r2SCAN run on Na₂MnSnS₄ in I-4, (101) slab finished: surface energy per unit area = 0.42 J/m²
r2SCAN run on Be2Ge2As3P in C2, (20-1) surface finished: surface energy per unit area = 1.02 J/m²
r2SCAN run on Ti₄VGe₃ in P-31m, (10-10) slab finished: surface energy per unit area = 2.00 J/m²
r²SCAN+rVV10 run on SiClF3 in P21, (001) surface finished: surface energy per unit area = 0.10 J/m²
r2SCAN run on Sc₃CuGa₂ in P-3m1, (0001) slab finished: surface energy per unit area = 1.42 J/m²
r²SCAN+rVV10 run on Bi2InSe4I in C2/m, (10-1) surface finished: surface energy per unit area = 0.22 J/m²
r2SCAN run on layered hexagonal MgMoN₂, (10-10) slab finished: surface energy per unit area = 2.64 J/m²
r2SCAN run on Ti10Sn3Sb3 in P-62m, (11-22) surface finished: surface energy per unit area = 1.30 J/m²